[DFT (r2SCAN)] CuMg₄Pd₂ (space group R3̄m, #166): reflectivity (450 nm) = 59 %, reflectivity (550 nm) = 77 %, reflectivity (633 nm) = 83 %, reflectivity (650 nm) = 83 %
[DFT (r2SCAN)] Al₅Mg₂Rh₃ (space group C2/c, #15): Drude plasma frequency = 3.13 eV, vF,rms = 4.09 ×10⁵ m/s, resistivity–mean free path product (ρλ) = 23.5 ×10⁻¹⁶ Ω m², lowest plasma frequency ωp = 2.60 eV, Drude plasma energy (maximum over directions) = 3.69 eV, ρλ product along the best axis = 18.7 ×10⁻¹⁶ Ω m²
[r2SCAN+U] CaFeSiO5 (space group C2/c): formation energy = -2.57 eV per atom
[DFT (r2SCAN)] Ba₃GaPt₃ (space group C2/m, #12): formation energy = -0.84 eV per atom
[r2SCAN+rVV10] MnMoS₄ (space group P6̄m2, #187): mean Bader charge on manganese atoms = 1.20 e, mean Bader charge on molybdenum atoms = 1.32 e, mean Bader charge on sulfur atoms = -0.63 e
[DFT (r2SCAN)] AgIrZn₂ (space group Fm3̄m, #225): N(EF) with SOC = 0.34 per eV per atom
[DFT (r2SCAN)] TlGeTaS5 (space group P-1): convex hull distance ΔE_hull = 0.0 meV atom⁻¹, cohesive energy = 4.34 eV per atom, density = 5.23 g cm⁻³, formation energy per atom including spin-orbit coupling = -0.731 eV per atom
[r2SCAN shifted to the HSE06 gap] AgAsO₄Pb (space group P1̄, #2): refractive index at 589 nm in a direction 43° from the a axis = 2.09, refractive index for 589 nm light polarised at an angle of 37° to the b-axis = 2.13, index of refraction at 589 nm for light polarized 40° from the c-axis = 2.16
[DFT (r2SCAN)] AuCu₂Se₄Si (space group I4̄2m, #121): electric field gradient Vzz at Se = 21.0 ×10²¹ V/m², quadrupole asymmetry parameter for selenium = 0.51
[DFT (r2SCAN)] La₃Pd₄Zn₄ (space group Immm, #71): bulk resistivity times mean free path along the axis where the product is largest = 26.2 ×10⁻¹⁶ Ω m²
[hybrid DFT (HSE06)] Ba₂Rh₂SiSn (space group P4mm, #99): calculated energy band gap = 0.00 eV
[DFT (r2SCAN)] MnO₆RhSr (space group P312, #149): bulk-to-shear modulus ratio = 2.36, longitudinal acoustic velocity = 5.92 km/s, speed of sound (transverse waves) = 3.08 km/s, average sound speed v_avg = 3.45 km/s, Debye temperature TD = 435 K, minimum lattice thermal conductivity κ_min = 1.2 W/m-K